{"formula": "bare θ-TaN(0001), ending in Ta", "case": "surface Ta atom (bonded to H and 3 N, and to O of the adsorbate; level with the adsorbate-free surface's top heavy atom) beside reacted acetic acid (split into C2H3O (on Ta), O (on Ta) and H (on Ta)), adsorption density 1.12 nm⁻²", "xc": "PBEsol ΔSCF on r2SCAN+rVV10 geometries", "remark": "its lab check passed, but had no case like this; the surface is metastable, as it has a lower form; other products may be lower", "Ta 4f7/2 binding energy shift relative to the substrate peak [eV]": -0.26}
{"formula": "rearranged form of fluorinated hexagonal La2O3(0001), with F, after replacing 2.5 O per nm² by 2 F each", "case": "removal of one surface atom as LaF3(g), 1.20 nm² cell", "xc": "r2SCAN+rVV10", "remark": "not checked against measurements; a rebuilt layer, which a real surface needn't reach; an upper bound", "E_removal (easiest site found, any ligands from the surface) [eV]": 5.26}
{"formula": "V_O carrying 2 extra F atoms near the HfO2/Ge(001) heterointerface", "case": "d = 0.4 Å from interface 1 (upper Ge(001)/a-HfO2 interface) into amorphous HfO2", "xc": "HISS", "remark": "one site in one model; a metastable level in HSE06; includes a wider rearrangement of the stack; the same calculation in HSE06 missed its lab check", "Fermi energy relative to the Ge VBM at which charge states -1 and -2 are equally stable [eV]": 0.90}
{"formula": "cubic BAs", "case": "vacant As site, charge state +1", "xc": "r²SCAN", "remark": "such values missed their lab check; metastable, as the same atoms form a lower defect; the neighbour's shift is probably too high; one k-point can split like atoms by about 0.3 eV", "initial-state As 3d core-level binding-energy shift relative to the perfect crystal, averaged over 12 atoms 3.4 Å from the defect center [eV]": 0.38}